Simulation summary

FrKAuSb (P21/m)
functional: r2SCAN+rVV10
minimum Au–Sb interatomic distance: 2.65 Å
minimum K–Sb interatomic distance: 3.62 Å
minimum Fr–Au interatomic distance: 3.69 Å

LiSr2PtO6 (P21/c)
functional: r2SCAN
mean atomic volume: 12.2 Å³ per atom

EuAu2(SO4)4 (C2/m)
functional: HSE06
calculated lowest direct bandgap: 0.09 eV

Ag₂Mn₃Cl₈ (R-3m)
functional: r2SCAN+U
mean atomic volume: 23.6 Å³ per atom

TiMo2 (I4/mmm)
functional: r2SCAN
lightness in the CIE L*a*b* color space: 82
a* coordinate in CIELAB color space: 1
yellowness (b*): -1
CIE 1976 a,b chroma: 1

Zr₂CrPd₉ (P4/mmm)
functional: r2SCAN
heat of formation: -0.62 eV/atom

LaYMg6 (P-6m2)
functional: r2SCAN
electric field gradient Vzz at La: 4.67 ×10²¹ V/m²
La quadrupolar asymmetry parameter ηQ: 0.00
magnitude of the La quadrupole coupling constant: 23.3 MHz
highest zero-field quadrupole resonance frequency of the La nuclei: 4.99 MHz
electric field gradient Vzz at Y: 2.96 ×10²¹ V/m²
Y quadrupolar asymmetry parameter ηQ: 0.00

C18H26N2O10P2 (P-1)
functional: r2SCAN+rVV10
mean C Bader volume: 9.4 Å³
mean H Bader volume: 4.8 Å³
mean P Bader volume: 3.5 Å³
mean O Bader volume: 17.6 Å³
mean N Bader volume: 13.1 Å³

Na₂Li₂SrBi₂ (R-3m)
functional: r2SCAN+rVV10
energy above the convex hull: 9 meV per atom
cohesive energy: 2.53 eV/atom
density ρ: 4.85 g/cc
heat of formation with spin-orbit effects included: -0.719 eV/atom

BaTa₂O₃(AsO₄)₂ (R-3m)
functional: r2SCAN + spin-orbit coupling
hole-band spin splitting: 0.00 meV
linear spin-splitting coefficient for holes: 0.00 eV Å
conduction band spin-splitting energy: 0.00 meV
linear spin-splitting coefficient of the conduction band: 0.00 eV Å

NdRh₃Si₂ (Imma)
functional: r2SCAN
shear modulus μ: 100 GPa
E: 254 GPa
negative ratio of transverse to axial strain: 0.27
density ρ: 8.73 g/cc
K: 182 GPa
universal elastic anisotropy (AU): 0.15

La₂MgRh₄Bi₃ (P-4m2)
functional: r2SCAN
heat of formation: -0.62 eV/atom